Simulation summary

When Ba2TiZrO6 in P4/mmm is calculated with SevenNet-0 (machine-learned potential), the ΔEf is -3.19 eV per atom.
When SnZnTe2 in R-3m is calculated with PBEsol+D3(BJ) (remark: doubtful: it includes the strain energy of another functional's geometry), the ΔEf is -0.22 eV per atom.